compound	space group	case	theory	shear modulus [GPa]	Young's modulus [GPa]	expt.
TiPt3	P6_3/mmc	-	PBE	91.1	242	-
T2-V5SiB2	-	-	r²SCAN	186	442	-
Gd3Nb2N6	I4/mmm	-	r²SCAN	82.6	215	-
Ag2Se	Pnma	-	r2SCAN+rVV10	16	46	-
ramsdellite MnO2	Pnma	-	r2SCAN+U	83	210	-
Ti5V2B12	Immm	-	r²SCAN	260	589	-
LiThSi	I4/mmm	non-spin-polarized	r²SCAN	36	83	-
monoclinic MnV2O6	-	-	r2SCAN+rVV10	55	140	-
Li5Sn	Cmcm	-	r²SCAN	20	48	-
Ni5Ga4	R-3	non-spin-polarized	r²SCAN	35	100	-
Mg6Sn2Ge	P-3m1	-	r²SCAN	39.3	93	-
DyRu3B2	P6/mmm	-	PBE	108	278	-
LuTa2WB8	P6/mmm	-	r²SCAN	211	506	-
Mg6Sn2Si	Immm	-	r²SCAN	40	94	-
Sc2TiB5	Cmcm	-	PBE	194	437	-
Y2MgSi2	P4/mbm	-	r²SCAN	64	152	-
Be5SiB3	Imm2	-	PBE	163	363	-
B2O3-II	-	-	r2SCAN+rVV10	171	387	B2O3 (amorphous, glass): shear modulus 6.55 GPa (298 K), Young's modulus 17.4 GPa (ultrasonic)
PrPdPtB	P3_212	-	PBE	39.1	106	-
cubic YHO	F-43m	-	r²SCAN	80	200	-
BaMg4Si3	P4/mmm	-	PBE	42	99	-
HfZrO2	P-6	-	r²SCAN	132	329	-
Te4O11F2	C2/c	-	r²SCAN	54	124	-
CsNiVF6	Imma	-	r2SCAN+U	33	83	-
TcIrAl2	Fm-3m	-	r²SCAN	111	286	-
AuSiAs	Cc	-	r2SCAN+rVV10	36.2	94.9	-
Ir2CuBe3	P-3m1	-	r²SCAN	115	296	-
Hf2W2C3N	P6_3/mmc	-	PBE	191	474	-
Be4Al5Mo3O16	Pm	-	r2SCAN+U	127.6	321	-
Li3TaS4	Pmn21	-	r²SCAN	9	23	-
CoGe	Pnma	-	r²SCAN	99	244	-
CsTlPb2F6	Pmc2_1	-	r2SCAN+rVV10	7	20	-